Within r²SCAN, Cs2TlTiOF5 (space group I4mm) is found to have a nearest neighbours (Ti–O) of 1.71 Å, a nearest neighbours (Ti–F) of 1.94 Å, a nearest neighbours (Tl–F) of 2.68 Å and a nearest neighbours (Cs–F) of 3.22 Å. AlCuY₂ (space group Fm3̄m, #225) was studied in r²SCAN, where its states at the Fermi level equals 0.64 per eV per atom. La₂Pd₃Sb (space group P6₃/mmc, #194) was studied in r²SCAN, where its electrons per atom (filled shells, Sb 5s) equals 1.5, its band centre from the Fermi level (filled shells, Sb 5s) equals -9.82 eV, its electrons per atom (filled shells, Sb 5p) equals 3.7 and its band centre from the Fermi level (filled shells, Sb 5p) equals -2.85 eV. C16H20Fe4MoN4O20 (space group I-42m) was studied in r2SCAN+rVV10, where its formation energy equals -0.81 eV/atom. La4Pt2In (space group Pbam) was studied in r²SCAN, where its states at Fermi level with spin-orbit coupling equals 0.65 per eV per atom. CaCu₅In (space group R3̄m, #166) was studied in r²SCAN, where its width of hyperbolic range equals 0.00 eV and its mean interband ε2 from 800 to 2500 nm equals 56. Within r2SCAN+rVV10, CsK6O2 (space group P-31m) is found to have a formation energy of -0.77 eV/atom. BaZr4N6 (space group Cmcm) was studied in HSE06, where its calculated band gap equals 1.26 eV. Within r²SCAN, Zr2TiPt (space group P4/mmm) is found to have a nearest neighbours (Zr–Pt) of 2.90 Å and a nearest neighbours (Zr–Ti) of 2.96 Å. Within r²SCAN, AlS₂Te (space group R3̄m, #166) is found to have a nearest neighbours (Al–S) of 2.42 Å and a nearest neighbours (Te–S) of 2.66 Å. AuBaGe₂Sn (space group I4mm, #107) was studied in r²SCAN, where its nearest neighbours (Au–Ge) equals 2.64 Å, its nearest neighbours (Au–Sn) equals 2.78 Å and its nearest neighbours (Ba–Ge) equals 3.57 Å. ordered PdGa₀.₅Al₀.₅ (space group P2₁, #4) was studied in r²SCAN, where its interband ε2 (3 eV) equals 13 and its interband ε2 (5 eV) equals 6.7. Within r²SCAN, O₉S₂Ta₂ (space group P2₁/c, #14) is found to have a cohesive energy with spin-orbit coupling of 5.75 eV/atom. Within r2SCAN+rVV10, H₆HgPtRb₂ (space group P3̄m1, #164) is found to have a hole mass (in the ab plane) of 2.9 m_e and a hole mass (along c) of 0.37 m_e. Y(SeO3)F (space group P21/c) was studied in r²SCAN, where its electrons per atom (filled shells, Y 4d) equals 1.1, its band centre from the valence band top (filled shells, Y 4d) equals -3.51 eV, its electrons per atom (filled shells, Se 4p) equals 2.1, its band centre from the valence band top (filled shells, Se 4p) equals -4.67 eV, its electrons per atom (filled shells, O 2p) equals 4.9 and its band centre from the valence band top (filled shells, O 2p) equals -2.55 eV. Sr2Ag3InSb4 (space group P-4m2) was studied in r2SCAN+rVV10, where its states at Fermi level with spin-orbit coupling equals 0.20 per eV per atom.